First-principles data

Task: estimate the PBEsol result for H substituting for N (site 1 of 2) in Nb3CN2 (P21) (1 in 8).
Answer: energy of substitution 2.41 eV

Q: What does HSE06 give for an Al dopant on a Pb site (next to 5 S and 1 Se) in Pb3S2Se (P4/mmm, #123) (1 out of 12) (remark: doubtful: it includes the strain energy of another functional's geometry)?
A: The energy of substitution is -0.41 eV.

Task: estimate the r2SCAN+SOC result for Pb substituting for In in Sc3In2AlN6 (P2/m) (1 in 4).
Answer: energy of substitution 2.87 eV

Q: What does HSE06 give for a Br dopant on an At site (site 1 of 4) in CdAt3 (C2, #5) (1 out of 24) (remark: doubtful: it includes the strain energy of another functional's geometry)?
A: The energy of substitution is -0.11 eV.

Q: What does HSE06 give for Cd substituting for In in Zr2InSn (P4/mmm) (1 in 8) (remark: doubtful: it includes the strain energy of another functional's geometry)?
A: The energy of substitution is 0.30 eV.

Task: estimate the r2SCAN result for a Pt dopant on a Rh site in RhCoNiAl3 (P4mm, #99) (1 out of 4) (remark: doubtful: it includes the strain energy of another functional's geometry).
Answer: energy of substitution 0.25 eV

Q: What does SevenNet-l3i5 (machine-learned potential) give for a Cd dopant on an Au site (site 1 of 3) in Sr2MgAu4In3 (C222, #21) (1 out of 12)?
A: The energy of substitution is 0.48 eV.

Q: What does PBEsol give for Mg substituting for In in BaAuIn2Ge (I4mm) (1 in 10) (remark: doubtful)?
A: The energy of substitution is -0.17 eV.

Q: What does r2SCAN give for Ga substituting for Zn in Au7Zn (Fm-3m) (1 in 4)?
A: The energy of substitution is 0.29 eV.

Task: estimate the PBEsol result for Ta substituting for Nb in NbVO5 (Pnma) (1 in 4).
Answer: energy of substitution -0.72 eV

Q: What does r2SCAN give for a Si dopant on a Sn site in tin disulfide (SnS2) (I41/amd, #141) (1 out of 8)?
A: The energy of substitution is -0.02 eV.

Task: estimate the GAM result for a Cl dopant on an O site in karelianite (vanadium sesquioxide) (1 out of 24) (remark: doubtful: it includes the strain energy of another functional's geometry).
Answer: energy of substitution 3.79 eV

Task: estimate the WC result for a Ge dopant on a P site (next to 4 In) in ordered In0.8Al0.2P0.8Sb0.2 (I-4m2, #119) (1 out of 12) (remark: doubtful: it includes the strain energy of another functional's geometry).
Answer: energy of substitution 0.95 eV

Q: What does AM05 give for a Pt dopant on a W site in strontium tungstate (SrWO4) (C2/c, #15) (1 out of 4) (remark: doubtful: it includes the strain energy of another functional's geometry)?
A: The energy of substitution is 10.40 eV.

Q: What does r2SCAN give for a Hf dopant on a Ca site in CaPtPdIn (F-43m, #216) (1 out of 8) (remark: doubtful)?
A: The energy of substitution is -0.95 eV.

Q: What does HSE06 give for a Zn dopant on a Ga site in GaBPAs (R3m, #160) ((0001) biaxial strain ε∥ = -1.2% (ordered-cell indexing), 1 of 7 sublattice sites) (remark: doubtful: it includes the strain energy of another functional's geometry)?
A: The energy of substitution is 0.83 eV.